DFT results

* FrKI2 in R-3m: HSE theoretical smallest direct gap 4.556 eV